| Formula | Case | Method | Bader charge q of the zirconium atom [e] | Shortest Zr–surface bond length [Å] |
|---|---|---|---|---|
| β-ZrF4(100) bearing one additional ZrF4 unit | added Zr atom (originally bonded to 6 F), cell area 1.54 nm² | r2SCAN+rVV10 | 2.86 | 2.09 |